Q: What does r2SCAN0 give for C5H4N2O3Se2 (P-1, No. 2)?
A: The computed band gap is 4.0 eV.

Task: estimate the revTPSS result for Ti2PdAuGa4 (Amm2).
Answer: density of states within about 0.2 eV of the Fermi level 0.732 states/eV per atom

Task: estimate the DFT-PBEsol result for Hf3TiO8 (Cmmm, No. 65).
Answer: computed smallest direct gap 1.688 eV

Q: What does rev-vdW-DF2 give for CaPbCl4 (C2/m, No. 12)?
A: The computed smallest direct gap is 3.653 eV.